First-principles data

RPBE on r2SCAN geometries gives Nb on Al's site in Ni2Al3 (P-3m1) (the lowest of the inequivalent sites, rich limits set by the pure elements or spontaneous vacancies, ignoring other compounds) (remark: not checked against measurements) a dissolution energy of Nb from bulk Nb (Ni-rich) of 0.58 eV and a dissolution energy of Nb from bulk Nb (Al-rich) of 1.57 eV.

DFT (r2SCAN) gives a Fe-for-N substitution (Fe(N)) in Ti₂AlN (P6₃/mmc, No. 194) (remark: not checked against measurements) an E_sol(Fe) vs. bulk Fe and N₂ of 8.08 eV.

r2SCAN+rVV10 on r2SCAN geometries gives an extra Y atom in organosilicate glass (SiCOH) with one methyl group to three Si (charge 0, mean over cells' lowest sites) (remark: not checked against measurements; the glass is a bond-switching model) an incorporation energy with respect to bulk Y of 0.40 eV and an E_sol (ref. free Y atom) of -3.93 eV.

DFT (r2SCAN) predicts that a Co-for-Ir substitution (Co(Ir)) in IrSi (Pnma, No. 62) (remark: not checked against measurements) has a heat of solution of cobalt (references: bulk Co and bulk Ir) of 0.58 eV.

RPBE on r2SCAN geometries predicts that a Na-for-Os substitution (Na(Os)) in OsAl (Pm3̄m, No. 221) (remark: not checked against measurements) has a heat of solution of sodium (references: bulk Na and bulk Os) of 2.29 eV.

DFT (r2SCAN) predicts that an Y-for-Ta substitution (Y(Ta)) in Ta₂AlC (P6₃/mmc, No. 194) (remark: not checked against measurements) has a heat of solution of yttrium (references: bulk Y and bulk Ta) of 0.82 eV.

RPBE on rescaled r2SCAN geometries predicts that He at an interstitial site (Heᵢ) in Ti₂AlC (P6₃/mmc, No. 194) (most stable site, He next to 2 Ti and 3 Al, He taken from He gas) (remark: not checked against measurements) has an E_sol (no ZPE) of 2.56 eV and a solution energy including r2SCAN zero-point energy of 2.63 eV.

DFT (r2SCAN) gives an added P atom in a-Ru₅₀Ti₅₀ (relaxed from the largest voids, mean over sites) (remark: not checked against measurements; a learned potential made the glass; the glass settled further at some sites) an incorporation energy with respect to bulk P of -2.10 eV and an E_sol(TS) of the lowest-barrier hop, ref. bulk P of -1.11 eV.

DFT (r2SCAN) gives Ni at an interstitial site (Niᵢ) in TiSi₂ (Cmcm, No. 63) (remark: not checked against measurements) a heat of solution of Ni from bulk nickel of -0.09 eV.

DFT (r2SCAN) predicts that Hf on Si's site in RuSi (Pm-3m) (rich limits set by the pure elements or spontaneous vacancies, ignoring other compounds) (remark: not checked against measurements) has a dissolution energy of Hf from bulk Hf (Ru-rich) of -0.54 eV and a dissolution energy of Hf from bulk Hf (Si-rich) of -0.27 eV.

DD-PBE0 on r2SCAN geometries predicts that an added Rh atom in a-La₂Si₂O₇ (charge +1, Fermi level at mid-gap, mean over cells' lowest sites) (remark: not checked against measurements; a learned potential made the glass; the glass settled further in some cells) has an E_sol (ref. free Rh atom) of -2.87 eV.

r2SCAN+rVV10 on r2SCAN geometries predicts that an added Ir atom in a-Zn₂SiO₄ (charge 0, mean over cells' lowest sites) (remark: not checked against measurements; a learned potential made the glass; charge or spin leaves the guest in some cells) has an incorporation energy with respect to bulk Ir of 3.18 eV and an E_sol (ref. free Ir atom) of -4.40 eV.

PBEsol on r2SCAN geometries predicts that Na at an interstitial site (Naᵢ) in NbB₂ (P6/mmm, No. 191) (remark: not checked against measurements; it pushes an atom of B off its site) has a heat of solution of Na from bulk sodium of 11.72 eV.

PBEsol on r2SCAN geometries predicts that an added Mg atom in a-WO₃ (charge +2, Fermi level at mid-gap, mean over cells' lowest sites) (remark: not checked against measurements; a learned potential made the glass) has an incorporation energy with respect to bulk Mg of -6.28 eV and an E_sol (ref. free Mg atom) of -8.00 eV.

RPBE on r2SCAN geometries gives an added Be atom in a-TiN (relaxed from the largest voids, mean over sites) (remark: not checked against measurements; a learned potential made the glass) an incorporation energy with respect to bulk Be of -0.17 eV.

PBE0-D3(BJ) on r2SCAN+rVV10 geometries gives one Ne atom in vitreous InGaZnO₄ (at one cell's lowest site, centred 2.15 Å from the nearest atom of the undisturbed glass, closest contact Ne to O 2.40 Å) (remark: not checked against measurements; a learned potential made the glass) a binding energy of the dissolved species in the host (free gas as zero, negative if bound) of 0.77 eV.

optB86b-vdW on r2SCAN geometries gives an Ir-for-N substitution (Ir(N)) in TiN (Fm3̄m, No. 225) (remark: not checked against measurements) an E_sol(Ir) vs. bulk Ir and N₂ of 7.74 eV.

optB86b-vdW on r2SCAN geometries gives a Pd-for-Si substitution (Pd(Si)) in WSi₂ (I4/mmm, No. 139) (remark: not checked against measurements; may not be converged with the cell's size) a heat of solution of palladium (references: bulk Pd and bulk Si) of 1.65 eV.

DFT (r2SCAN) predicts that a Cu-for-Si substitution (Cu(Si)) in Pd₂Si (P6̄2m, No. 189) (the lowest of the inequivalent sites) (remark: not checked against measurements) has a heat of solution of copper (references: bulk Cu and bulk Si) of 1.54 eV.

PBEsol on r2SCAN geometries gives Ga at an interstitial site (Gaᵢ) in Ta₅N₆ (P6₃/mcm, No. 193) (remark: not checked against measurements) a heat of solution of Ga from bulk gallium of 2.95 eV.